Calculated properties

We ran DFT-r2SCAN on Ca1 Lu2 O4 [Pnma, #62] and found that its total magnetic moment per atom is 0.0 Bohr magnetons per atom.
When Cr1 Cu1 O7 V1 [Cc, #9] is calculated with DFT-PBE, the total magnetic moment per atom is 0.0 Bohr magnetons per atom.
We ran DFT-HSE06 on Ho2 O6 Sr3 [R-3c, #167] (remark: 4f moments left out) and found that its total magnetic moment per atom is 0.0 Bohr magnetons per atom.
We ran DFT-HSE06 on Mn1 O1 [Cmc2_1, #36] and found that its total magnetic moment per atom is 0.0 Bohr magnetons per atom.
When Hg1 Se1 [P4/nmm, #129] is calculated with DFT-PBE, the total magnetic moment per atom is 0.0 Bohr magnetons per atom.
When Er(OH)2Cl [P21/m] is calculated with DFT-PBE (remark: 4f moments left out), the total magnetic moment per atom is 0.0 Bohr magnetons per atom.
When Lu1 O4 Ta1 [P2_1, #4] is calculated with DFT-PBE, the total magnetic moment per atom is 0.0 Bohr magnetons per atom.
We ran DFT-r2SCAN on Mn2 O10 Sr7 [R-3m, #166] and found that its total magnetic moment per atom is 0.0 Bohr magnetons per atom.
When Ga1 Na3 O5 Sn1 [Pna2_1, #33] is calculated with DFT-r2SCAN, the total magnetic moment per atom is 0.0 Bohr magnetons per atom.
We ran DFT-r2SCAN on As3 Os1 Th4 [P4/nmm, #129] and found that its total magnetic moment per atom is 0.0 Bohr magnetons per atom.
When Ca3 H1 N1 [P3m1, #156] is calculated with DFT-r2SCAN, the total magnetic moment per atom is 0.0 Bohr magnetons per atom.
When Ge1 Li2 Pt1 [F-43m, #216] is calculated with DFT-r2SCAN, the total magnetic moment per atom is 0.0 Bohr magnetons per atom.